Simulation summary

crystal & symmetry & method & shortest distance from Ru to its first shell of neighbours [Å] & longest distance from Ru to its first shell of neighbours [Å] \\
\hline
Zr₄RuSi₄ & No. 12 & r²SCAN & 2.388 & 2.388 \\